Simulation summary

| Crystal | Space group | Method | Remark | Result |
|---|---|---|---|---|
| FePtNi2 | P2/m | SevenNet-0 (machine-learned potential) | - | formation energy from the elements -0.04 eV per atom |
| Nb<sub>5</sub>MoN<sub>6</sub> | P-6m2 | MACE-MPA-0 (machine-learned potential) | without LO-TO splitting | highest optical phonon frequency at Γ 584 1/cm |
| RuCoGeSi | P4mm | DFT (PBEsol) | - | product of resistivity and electron mean free path along the c direction 21.84 10⁻¹⁶ Ω m² |
| AgMgHBr2 | Pmmm | MACE-MPA-0 (machine-learned potential) | - | formation energy from the elements -0.59 eV per atom |